Calculated properties

Q: What does DFT-PBE give for Ru-site Mn in marcasite-type RuP2 in Pnnm, No. 58 (1 in every 8 substituted)?
A: The total magnetization of the cell is 1 μB and the largest on-site spin moment is 1.008 μB.

Q: What does DFT-PBEsol give for a neutral missing Te atom in 1T-PtTe2 (27-atom supercell, Te-rich conditions) (remark: doubtful)?
A: The E_f is 2.0 eV.

Task: estimate the PET-OMAD-S (machine-learned potential) result for a (001)-oriented surface of FeB-type HfSi (5.2 Å slab).
Answer: surface energy 2.3 J/m^2

Task: estimate the DFT-PBEsol result for a (010)-oriented surface of NaCoO2 in Pmmn, No. 59 (4.3 Å slab).
Answer: electron work function 3.7 eV

Q: What does DFT-PBEsol give for a (100)-oriented film of Mg4ZnO5 (~9 Å thick ({211} of the parent cubic lattice), outermost Mg replaced by Sn)?
A: The ionization potential (IP) is 5.2 eV.

Q: What does r2SCAN+rVV10 give for Ge-site As (site 2 of 3) in SiGe in P-3m1, No. 164 (1 in every 24 substituted) (remark: doubtful: the moment doesn't fit the electron count, so bands are partly filled on this k-mesh)?
A: The total magnetization of the cell is 0.726 μB and the largest on-site spin moment is 0.026 μB.

Q: What does DFT-r2SCAN give for Ta-site vanadium (6-fold site) in Ta2NbN3 in P-62c, No. 190 (dopant: V, 8.33%)?
A: The DOS near E_F (about ±0.4 eV) is 0.124 states/eV per atom.

Task: estimate the DFT-PBE result for a neutral Ge-on-Si antisite (next to 5 Ge, 2 Mo and 3 W) in WMoGe2Si2 in Cm, No. 8 (simulation box of 36 atoms).
Answer: mean outward NN displacement Δr around the defect 0.023 Å and maximum host-atom displacement 0.029 Å

Task: estimate the PBEsol0 result for a neutral interstitial F atom in GeSiO4 in C2, No. 5 (simulation box of 36 atoms).
Answer: computed largest gap near E_F 3.736 eV, computed E_LUMO − E_HOMO 3.211 eV, total magnetization of the cell 1 μB and largest on-site spin moment 0.511 μB

Task: estimate the DFT-PBE result for Cd substituting for In (next to 4 Sb) in In2Ga4PSb5 in Pm (1 in 4).
Answer: lattice parameter a 7.627 Å, unit-cell parameter b 4.363 Å, length of lattice vector c 10.91 Å, avg. dopant–NN distance (4 neighbors) 2.772 Å and relative change in volume per atom -0.674 %

Q: What does DFT-PBE give for a (110)-oriented surface of Pt (12.6 Å slab)?
A: The surface energy is 1.9 J/m^2.
In experiments on Pt (Fm-3m), the mean surface energy is 2.28 J/m² (solid at melting point).

Task: estimate the PBE+D3(BJ) result for a nanosheet of WReS4 in Cm, No. 8 (1 layer thick).
Answer: formation enthalpy -0.6 eV/atom

Task: estimate the WC result for diaspore (HAlO2) in Pnma, No. 62.
Answer: computed E_g^dir 5.970 eV

Task: estimate the DFT-PBE result for a (11-20)-oriented surface of CaMgSi in P-6m2, No. 187 (11.4 Å slab) (remark: doubtful: it includes the strain energy of another functional's geometry).
Answer: surface energy 0.8 J/m^2

Task: estimate the SevenNet-0 (machine-learned potential) result for a (11-20)-oriented surface of MgSiN2 in R3m, No. 160 (4.6 Å slab).
Answer: surface energy 1.2 J/m^2

Q: What does HSE06@PBE give for a neutral missing O atom (site 2 of 6) in HfZr3O8 in Pmm2, No. 25 (simulation box of 24 atoms)?
A: The computed largest gap near E_F is 3.569 eV and the computed E_LUMO − E_HOMO is 1.976 eV.